First-principles data

formula & system & theory & remark & result \\
\hline
a-InGaZnO (In:Ga:Zn = 1:4:1) with one O atom replaced by N & at an O site with original Ga–O bond lengths of 1.85, 1.91 and 2.01 Å & DD-PBE0 & a learned potential made the glass; not checked against measurements, and a related check on crystals missed; one site in one model & charge-state transition level (−1/+1) under the CBM 1.08 eV; charge-state transition level (−1/+1) referenced to the VBM 2.75 eV \\
isolated neutral H–Au atom pair & classical trajectories on the repulsive branch of the lowest potential curve found, at the stated c.m. energy & scalar-relativistic Hartree-Fock & not checked against measurements & elastic momentum-transfer cross section Qm at 100 eV 1.18 Å²; elastic momentum-transfer cross section Qm at 300 eV 0.599 Å²; elastic momentum-transfer cross section Qm at 1000 eV 0.235 Å²; elastic momentum-transfer cross section Qm at 3000 eV 0.0867 Å² \\
zircon-type ZrSiO4 & Au_Si defect, chemical potentials referenced to the elemental phases & r2SCAN with HSE06 band edges & not converged with the cell's size; not checked against measurements & formation energy with the Fermi level at midgap 11.79 eV; thermodynamically stable charge state at EF = E_VBM + Eg/2 -1 e \\
amorphous In-Ga-Zn-O (In:Ga:Zn = 2:2:1) & O atom (bonded to 1 In, 1 Ga and 1 Zn; 3.74 Å from the defect) at interstitial H (charge -1; as a hydroxyl; nearest metals In at 2.6 Å, In at 2.6 Å, In at 2.8 Å, Zn at 3.1 Å and In at 3.2 Å) & HSE06 on r2SCAN geometries & such values missed their lab check; a learned potential made the glass; metals trap two of the electrons, and in HSE06 such forms are almost never as stable as charge +1; includes a lasting rearrangement of the glass & ¹⁷O quadrupolar coupling constant C_Q 5.44 MHz \\
reaction H2O2 + GeH(GeH3)2(SiH3) → H2O + GeH(GeH3)(SiH3)(OGeH3) in aqueous solution & 1 molar in pure water, molecules treated as undissociated, explicit solvent omitted & LC-ωPBE-D3(BJ)/SMD//B3LYP-D4 & checked against only a few measurements & Gibbs free energy change for the reaction at 25 °C -330.4 kJ/mol \\
freestanding HfO2 membrane with (101) faces and 5 cation layers, derived from the tetragonal P42/nmc polymorph & Miller indices based on a 3.6 × 3.6 × 5.2 Å unit cell, each surface carrying 4 extra O in peroxide form per 45 Å² cell & r2SCAN+rVV10 & not checked against measurements & E_rel of the parent crystal (reference: bulk monoclinic P21/c) 127.8 meV per cation \\
gas-phase reaction Ge(OtBu)4 → Ge(OtBu)3 + OtBu & - & PBE0-D3(BJ) & - & interatomic distance from germanium to the oxygen atom of the leaving ligand in the reactant 1.751 angstrom; Σ(Wiberg-Mayer bond orders) to the leaving ligand 0.79; relaxed bond stiffness (inverse compliance) of the bond being cleaved 396 N/m; q_Bader(LG), reactant (LG = leaving group) -0.63 e; electronic bond dissociation energy without fragment relaxation 399 kJ/mol \\
gallium zinc oxide (amorphous, 2 Ga per 1 Zn) & Ga atom (neighbours O at 1.82, 1.85, 1.86 and 1.86 Å; nearest metal Zn at 2.93 Å), undefected host, quenched structure no. 1 & r2SCAN ΔSCF & not checked against measurements; a learned potential made the glass & Ga 2p XPS binding energy shift vs. the mean over Ga atoms in the defect-free film -0.49 eV \\
B-doped wurtzite AlN with B on 16.7% of cation sites & Al40B8N48 SQS (one configuration), (0001) film strained biaxially by -1%, homogeneous +P to -P or reverse switching through the layered hexagonal structure & r²SCAN & not checked against measurements & switching barrier Eb 394.5 meV per formula unit; E_reversed − E_initial (dopants fixed in place) 1.4 meV per formula unit \\
H-covered Si(001)-2×1 & reaction H* + H* → H2(g) (recombinative desorption; both atoms leave one Ge atom) with both atoms from the first of two neighbouring top atoms that aren't dimerised (GeH-H and GeH-H), 2.36 nm² cell & r2SCAN+rVV10 & not checked against measurements; includes a rearrangement after desorption & desorption energy E_des (gaseous product) -0.19 eV \\
β-Si3N4 (0001) with surface densities of 6.0 nm⁻² for NH2 and 6.0 nm⁻² for NH & N atom (in C7H14HfN3; bonded to 2 H, N and Hf; donating an H bond to N) of the adsorbed product of the step N-Hf(C5H5)(NMe2)2* + N2H4 → N-Hf(C5H5)(NMe2)(NHNH2)* + HNMe2 (earlier: HfCp(NMe2)3 binds at N-H and loses NMe2 as HNMe2), coverage = 0.67/nm2 & r2SCAN on r2SCAN+rVV10 geometries & the product may have lower forms & Bader atomic charge q(N) in the electronic ground state -0.90 e; final-state Bader charge of N, including the core-hole charge -1.00 e; change in adsorbate Bader electron population from the ground state to the core-hole state (overestimates electron transfer) 0.15 \\
1H-WS2 monolayer, free-standing, with two side-by-side S vacancies in the upper S plane and one Sn atom & - & r2SCAN+rVV10 & not checked against measurements; assumes that the spin changes freely & penetration barrier from above, relative to the landing site 5.75 eV; out-of-plane diffusion barrier across the sheet from the bottom side, from the landing site 3.99 eV \\